First-principles data

Within r²SCAN, GaAgSTe (space group I2₁2₁2₁, #24) (remark: doubtful) is found to have a hole mass (harmonic mean over directions) of 0.586 m_e.
GaAgP₂Se₄S₂ (space group C2, #5) was studied in DFT-LDA, where its hole mass (harmonic mean over directions) equals 0.950 m_e and its median energy of the optical transitions equals 4.207 eV.
Within GGA-PBEsol, CsYLuBr7 (space group Amm2) (remark: doubtful) is found to have a hole mass (harmonic mean over directions) of 0.745 m_e.
Within r²SCAN-L, LiTaRuSi (space group F-43m) is found to have a hole mass (harmonic mean over directions) of 0.633 m_e.
ordered LuMo₀.₅W₀.₅N₃ (space group R3, #146) was studied in DFT-LDA (remark: doubtful), where its hole mass (harmonic mean over directions) equals 0.928 m_e.
Within MS-PBEl, BiInS (space group C2/m, #12) is found to have a hole mass (harmonic mean over directions) of 0.200 m_e.
Sn₂SrCs₂Se₄ (space group C2/m, #12) was studied in r²SCAN (remark: doubtful), where its hole mass (harmonic mean over directions) equals 0.610 m_e.
Within GGA-PBEsol, SnMn₂F₆ (space group P3̄1m, #162) (remark: doubtful: two programs disagree under PBEsol) is found to have a hole mass (harmonic mean over directions) of 3.180 m_e.
Within vdW-DF3-opt2, AlScY₂O₆ (space group P2₁/c, #14) is found to have a hole mass (harmonic mean over directions) of 1.063 m_e.
SrTe3 (space group P-421m) was studied in r²SCAN, where its hole mass (harmonic mean over directions) equals 0.867 m_e, its shear modulus (Hill average) equals 17.71 GPa, its Young's modulus (Hill average) equals 44.38 GPa, its elastic constant C11 equals 49.45 GPa and its elastic constant C12 equals 30.60 GPa.
Within mBJ, GaSiO₃ (space group P3̄1m, #162) is found to have a hole mass (harmonic mean over directions) of 1.369 m_e.
Hg₂MgS₃ (space group Cmc2₁, #36) was studied in N12, where its hole mass (harmonic mean over directions) equals 0.394 m_e.
Within GGA-PBEsol, BiLuO₄ (space group C2/c, #15) is found to have a hole mass (harmonic mean over directions) of 2.497 m_e, a shear modulus (Hill average) of 57.23 GPa, a Young's modulus (Hill average) of 151.6 GPa, a Poisson's ratio (Hill average) of 0.324 and a longitudinal speed of sound in a polycrystal of 4.731 km/s.
ordered RbAuSe₀.₅Te₀.₅ (space group Amm2, #38) was studied in SG4, where its hole mass (harmonic mean over directions) equals 0.736 m_e.
Bi₂CaF₈ (space group I4/mmm, #139) was studied in GGA-PBEsol (remark: doubtful), where its hole mass (harmonic mean over directions) equals 2.208 m_e.
MoWO4F4 (space group C2/m) was studied in rev-vdW-DF2 (remark: doubtful), where its hole mass (harmonic mean over directions) equals 1.780 m_e.
Within v2-sregTM, Al₂ZnO₄ (space group Cmcm, #63) is found to have a hole mass (harmonic mean over directions) of 1.460 m_e.
Ca₄GeS₅ (space group I4, #79) was studied in DFT-LDA, where its hole mass (harmonic mean over directions) equals 0.531 m_e.
Within optB88-vdW, PdCs₂H₂ (space group Pnnm, #58) is found to have a hole mass (harmonic mean over directions) of 0.836 m_e.
In₂AuAgO₄ (space group P2/m, #10) was studied in HSE, where its hole mass (harmonic mean over directions) equals 0.507 m_e and its energy of mixing from AgInO2 and AuInO2 in the R-3m structure equals -14.62 meV/atom.
Within PBEsol+D3, K₂SCl₆ (space group C2/m, #12) (remark: doubtful) is found to have a hole mass (harmonic mean over directions) of 1.971 m_e.
ordered Al₀.₅Ga₀.₅PTe₂Se₂ (space group P1, #1) was studied in vdW-DF3-opt1 (remark: doubtful: it relaxed to a cell whose proportions differ from the given one's by over 8%), where its hole mass (harmonic mean over directions) equals 0.292 m_e.
Within PBEsol+D3(BJ), Sn₃S₄Se₂ (space group C2/m, #12) is found to have a hole mass (harmonic mean over directions) of 0.454 m_e.
Within mTASK, Zn₄Cd₂S₂Te₃Se (space group Cm, #8) is found to have a hole mass (harmonic mean over directions) of 0.313 m_e.
A sheet of 4H-AgI (space group P63mc) (1 layer) was studied in r²SCAN, where its hole mass (harmonic mean over directions) equals 0.571 m_e.
A two-dimensional structure of SnTiHfS₆ (space group Cm, #8) (3-layer) was studied in r²SCAN, where its hole mass (harmonic mean over directions) equals 0.487 m_e.
K3H2F (space group Immm) was studied in GGA-PBEsol, where its hole mass (harmonic mean over directions) equals 1.683 m_e, its shear modulus (Hill average) equals 13.21 GPa, its Young's modulus (Hill average) equals 32.27 GPa, its Poisson's ratio (Hill average) equals 0.222 and its longitudinal speed of sound in a polycrystal equals 4.458 km/s.
Within r²SCAN, GaTl₃S₄ (space group I422, #97) is found to have a hole mass (harmonic mean over directions) of 0.513 m_e.
Within rVV10, a two-dimensional structure of AsNbO₄ (space group P1̄, #2) (1L) is found to have a hole mass (harmonic mean over directions) of 2.199 m_e.
Within r²SCAN+rVV10, Cs6BiSbTe6 (space group R3m) is found to have a hole mass (harmonic mean over directions) of 1.326 m_e.
Within r²SCAN, GaAl2As3 (space group Pmn21) is found to have a hole mass (harmonic mean over directions) of 0.221 m_e.
Ta₃KRb₂O₉ (space group P3m1, #156) was studied in r²SCAN (remark: doubtful), where its hole mass (harmonic mean over directions) equals 1.479 m_e.